Simulation summary

| Crystal | Space group | Theory | Occupied Au d-band center [eV] |
|---|---|---|---|
| LaAuPb | P6₃mc, No. 186 | DFT-r2SCAN | -5.08 |